{"compound": "O vacancy near the interface of SiO2 on the ±c polar faces of 4H-SiC", "system": "interface 2, 4H-SiC (000-1) (C face)/amorphous SiO2, d = 1.7 Å into the SiO2, site bonded to 2 Si atoms", "method": "r²SCAN", "remark": "one site in one model; the same calculation in HSE06 missed its lab check", "transition level above valence band of 4H-SiC (+2/0) [eV]": 0.35, "transition level above valence band of 4H-SiC (0/-1) [eV]": 1.96}